DFT results

Within PBEsol, Zr3C2 in P4/mbm (remark: without LO-TO splitting) is found to have an ω_max(Γ) of 574 1/cm.
Within SevenNet-0 (machine-learned potential), NiAu5Ag2 in I4/mmm (remark: without LO-TO splitting) is found to have an ω_max(Γ) of 137 1/cm.
Within PET-OMat-S (machine-learned potential), RhAg3Cu4 in Pmm2 (remark: without LO-TO splitting) is found to have an ω_max(Γ) of 213 1/cm.
Within MACE-MPA-0 (machine-learned potential), W2PtAl3 in R-3m (remark: without LO-TO splitting) is found to have an ω_max(Γ) of 396 1/cm.
Mg2Ni in Fm-3m was studied in LDA (remark: without LO-TO splitting), where its ω_max(Γ) equals 270 1/cm.
Sc4InGaC2 in R-3m was studied in PET-MAD-S 1.6 (machine-learned potential) (remark: without LO-TO splitting), where its ω_max(Γ) equals 528 1/cm.
Within PET-OMAD-S (machine-learned potential), PbZn3Se3Te in Imm2 (remark: without LO-TO splitting) is found to have an ω_max(Γ) of 221 1/cm.
Within HSE06, LiTiIrSn in F-43m (remark: without LO-TO splitting) is found to have an ω_max(Γ) of 414 1/cm.
Within EAM (force field), NiCu6 in R-3 (remark: without LO-TO splitting) is found to have an ω_max(Γ) of 261 1/cm.
Within PBEsol, TaNi2Si2 in I4/mmm (remark: without LO-TO splitting) is found to have an ω_max(Γ) of 564 1/cm.
Within PBEsol, Sc3S4 in I-43d (remark: without LO-TO splitting) is found to have an ω_max(Γ) of 315 1/cm.
Within PET-OMat-S (machine-learned potential), YSc2AlN4 in Pmmm (remark: without LO-TO splitting) is found to have an ω_max(Γ) of 630 1/cm.
B4 MgSe (-2.25% uniaxial strain along [1-100]) was studied in PBEsol (remark: without LO-TO splitting), where its ω_max(Γ) equals 294 1/cm.
TiNb2AlC2 in P63/mmc was studied in MACE-MPA-0 (machine-learned potential) (remark: without LO-TO splitting), where its ω_max(Γ) equals 652 1/cm.
Ta2SnO6 in C2/m was studied in PBEsol (remark: without LO-TO splitting), where its ω_max(Γ) equals 803 1/cm.
Within MACE-MPA-0 (machine-learned potential), Y3Co3Ge in Cmcm (remark: without LO-TO splitting) is found to have an ω_max(Γ) of 212 1/cm.
Within PBEsol, ZnSnP14 in Pnma (remark: without LO-TO splitting) is found to have an ω_max(Γ) of 470 1/cm.
Mo4NbN4 in I4/m was studied in PBEsol (remark: without LO-TO splitting), where its ω_max(Γ) equals 569 1/cm.
KBiSeTe in R3m was studied in PET-MAD-S 1.6 (machine-learned potential) (remark: without LO-TO splitting), where its ω_max(Γ) equals 143 1/cm.
Within LDA, SnSSe in P63mc (+1% biaxial strain in the (0001) plane) (remark: without LO-TO splitting) is found to have an ω_max(Γ) of 314 1/cm.
Within SevenNet-l3i5 (machine-learned potential), MoPtTi in Cmmm (remark: doubtful: it relaxed to a cell whose proportions differ from the given one's by over 8%; without LO-TO splitting) is found to have an ω_max(Γ) of 250 1/cm.
Pd6Au5Ag in P2/m was studied in EAM (force field) (remark: without LO-TO splitting), where its ω_max(Γ) equals 180 1/cm.
Within PET-OMat-S (machine-learned potential), BaAuRhP2 in I-4m2 (remark: without LO-TO splitting) is found to have an ω_max(Γ) of 272 1/cm.
Within EAM (force field), Ti2Pd7 in C2/m (remark: without LO-TO splitting) is found to have an ω_max(Γ) of 303 1/cm.
Within PET-MAD-S 1.6 (machine-learned potential), HfTiZn4Al6 in I-42m (remark: without LO-TO splitting) is found to have an ω_max(Γ) of 367 1/cm.
Within PBEsol, La3Ru2Ge3 in C2/m (remark: without LO-TO splitting) is found to have an ω_max(Γ) of 286 1/cm.
Ru2CoNiAl4 in P4/mmm was studied in MACE-MPA-0 (machine-learned potential) (remark: without LO-TO splitting), where its ω_max(Γ) equals 362 1/cm.
Within rVV10, C8H20AsLiO4 in C2/c (remark: without LO-TO splitting) is found to have an ω_max(Γ) of 3055 1/cm.
Within PET-OMat-S (machine-learned potential), Cu2SiSTe2 in I4mm (remark: without LO-TO splitting) is found to have an ω_max(Γ) of 482 1/cm.
ordered AlSe0.2S0.8 in Immm was studied in PBEsol (remark: without LO-TO splitting), where its ω_max(Γ) equals 289 1/cm.
Within r²SCAN, Cu2In3Bi in Fmm2 (remark: without LO-TO splitting) is found to have an ω_max(Γ) of 140 1/cm.
Within PET-MAD-S 1.6 (machine-learned potential), AgAuTl2Te8 in P-1 (remark: without LO-TO splitting) is found to have an ω_max(Γ) of 168 1/cm.